Computed values

compound & space group & functional & remark & result \\
\hline
Pd$_3$P$_2$Se$_6$S$_2$ & P$\bar{3}$m1 & r²SCAN with spin–orbit coupling & The undoped crystal's own electrons and holes change the coefficient by 10 μV/K or more up to 10¹⁸ per cm³ at 900 K, and the second set's often at heavier doping and lower temperature too. Those values hang on the gap, and on giving electrons and holes the same relaxation time. r2SCAN usually makes a gap too narrow. HSE06 gives these bands a gap of 2.07 eV & ratio of a-axis electrical conductivity to relaxation time at 900 K without doping 0.0028 ×10¹⁸ per Ω m s; σ$_c$/τ (undoped, 900 K) 0.00088 ×10¹⁸ per Ω m s \\
Ni3O4 & Cmmm & r²SCAN+U & - & pressure shift rate of the highest-frequency vibrational mode 1.7 cm-1/GPa; mode Grüneisen parameter of the highest-frequency phonon 0.44; min. Grüneisen γ (modes ≥ 50 cm-1) 0.35; volumetric elastic modulus 163 GPa \\